First-principles data

- Hg$_3$HfTi$_2$N$_6$ (space group C2/m): HSE06 (remark: doubtful: two programs disagree under PBEsol) calculated smallest direct gap 2.053 eV